Computed values

[DFT (PBEsol)] BaMoS4 (space group I41/a), -1% axial strain in the [001] direction: computed energy gap = 0.9 eV
[HSE06 hybrid DFT] SnPtS4, atomically thin sheet, uniaxial strain εxx = +3%, x ∥ shortest lattice vector: computed energy gap = 2.2 eV
[DFT (PBEsol)] BeZn3S3Se (space group P3m1): computed energy gap = 1.9 eV
[DFT (PBEsol)] Ta2Ru2Ni3Si8 (space group R3m): computed energy gap = 0.0 eV